Computed values

the iron molybdenum fluoride Fe₃Mo₂F₁₅ (C2/m, no. 12) (transition: Néel) was studied in HSE06 fit to orders, where its Curie-Weiss temperature by the fit to orders in HSE06 equals -405 K.
Within DFT-r2SCAN, the lead nickel oxide Pb₂Ni₃O₉ (I23, no. 197) (remark: the magnetic order is undecided) is found to have a net magnetic moment of 0.07 μB/atom.
the yttrium bismuth nickel oxide Y₂BiNiO₆ (P1, no. 1) was studied in r2SCAN+U+rVV10, where its density equals 7.12 g/cm³ and its energy above competing phases equals 89 meV/atom.
the tin niobium oxide SnNbO₃ (Fd3̄m, no. 227) was studied in r2SCAN+rVV10, where its net magnetic moment equals 0.02 μB/atom.
the manganese fluoride Mn₂F₅ (C2/m, no. 12) was studied in r2SCAN+U fit to orders, where its magnon bandwidth by the fit to orders equals 111 meV, its Curie-Weiss temperature by the fit to orders equals 345 K, its magnon speed by the fit to orders equals 8.3 km/s and its mean-field Néel temperature by the fit to orders equals 460 K. In the lab, Mn2F5 (phase not stated) shows a Curie-Weiss temperature of -45 K (magnetic susceptibility).
Sr₂CoTeSe₅ (P2₁, no. 4) was studied in DFT-r2SCAN, where its net magnetic moment equals 0.00 μB/atom.
The (100) surface of sodium barium iodide Na₆BaI₈ (Fm3̄m, no. 225) was studied in DFT-r2SCAN, where its surface energy equals 0.13 J/m2.
The (017) surface of Sb5B22N22H2Br7F2 (P1) was studied in r2SCAN+rVV10, where its surface energy equals 0.16 J/m2.
The (101̄9) surface of vanadium osmium iridium boride V₉Os₃Ir₂B₂₂ (P6̄m2, no. 187) was studied in DFT-r2SCAN, where its surface energy equals 2.63 J/m2.
The (101̄1) surface of vanadium chromium gallium nitride V₃CrGa₂N₂ (P3m1, no. 156) was studied in DFT-r2SCAN, where its surface energy equals 1.76 J/m2.
Sc2SiTe5 (P1) was studied in r2SCAN+rVV10, where its volume equals 31.0 Å³/atom.
Cr3Co7Ga6 (R-3m) was studied in DFT-r2SCAN, where its formation energy equals -0.09 eV/atom.
the sodium cobalt oxide Na₂CoO₃ (Cmc2₁, no. 36) was studied in DFT-r2SCAN, where its net magnetic moment equals 0.00 μB/atom.
SrGa2 (P6/mmm) was studied in DFT-r2SCAN, where its formation energy equals -0.60 eV/atom.
Ca₃TbAlTi₃O₁₂ (Pc, no. 7) was studied in DFT-HSE06, where its density equals 4.91 g/cm³ and its energy above competing phases equals 6 meV/atom.
Within DFT-r2SCAN, the lanthanum lutetium gallium oxide LaLuGa₂O₆ (Ibca, no. 73) is found to have a density of 7.13 g/cm³ and a cohesive energy of 6.06 eV/atom.